Computed values

Task: estimate the r²SCAN+rVV10 result for the (0001) delta-Pd$_{2}$Al$_{3}$ surface.
Answer: workfunction 4.44 eV

Q: What does r2SCAN meta-GGA give for the (001) surface of ErRh2Si2 (space group I4/mmm)?
A: The workfunction is 2.94 eV.

Task: estimate the r2SCAN meta-GGA result for the (211) B2 ruthenium monosilicide surface.
Answer: workfunction 4.83 eV

Task: estimate the r2SCAN meta-GGA result for the (10-10) Y$_{6}$FeBi$_{2}$ surface (space group P-62m).
Answer: workfunction 3.10 eV

Q: What does r2SCAN meta-GGA give for the (201) surface of gamma-ZrH (space group P42/mmc)?
A: The workfunction is 3.47 eV.

Q: What does r2SCAN meta-GGA give for the (102) surface of Pd2NbAl (space group P4/mmm)?
A: The workfunction is 4.80 eV.

Task: estimate the r2SCAN meta-GGA result for the (100) MnGaAl$_{2}$ surface (space group P4$_{2}$/mnm).
Answer: workfunction 4.13 eV

Task: estimate the r2SCAN meta-GGA result for the (331) Rh$_{2}$TaGa surface (space group Fm-3m).
Answer: workfunction 4.83 eV

Q: What does r²SCAN+rVV10 give for the (11-20) TiW$_{7}$ surface (space group R-3m)?
A: The workfunction is 4.92 eV.

Task: estimate the r2SCAN meta-GGA result for the (21-30) HfZr$_{2}$ surface (space group P6/mmm).
Answer: workfunction 3.79 eV

Q: What does r2SCAN meta-GGA give for the (100) surface of La5Au2 (space group C2/c)?
A: The workfunction is 2.50 eV.

Task: estimate the r2SCAN meta-GGA result for the (0001) AcHf$_{2}$N$_{3}$ surface (space group P-3m1).
Answer: workfunction 3.09 eV

Task: estimate the r2SCAN meta-GGA result for the (211) dicobalt nitride surface (space group Pnnm).
Answer: workfunction 4.58 eV

Q: What does r²SCAN+rVV10 give for the (118) Pt$_{7}$InSb$_{2}$ surface (space group I4/mmm)?
A: The workfunction is 5.00 eV.

Task: estimate the r2SCAN meta-GGA result for the (131) TiGaGe surface (space group Cmcm).
Answer: workfunction 4.16 eV

Q: What does r2SCAN meta-GGA give for the (001) ZrTi$_{3}$N surface (space group Cmcm)?
A: The workfunction is 3.68 eV.